r2SCAN meta-GGA gives Rb_i in CDO (SiCOH), CH3/Si = 2/3 (charge +1, mean over cells) (remark: the glass is a bond-switching model) a Bader charge of Rb (at the start of migration) of 0.92 e, a net spin moment (at the start of migration) of 0 μB, a distance from Rb to its nearest atom (at the start of migration) of 2.85 Å and a strain energy of the glass (at the start of migration) of 0.31 eV.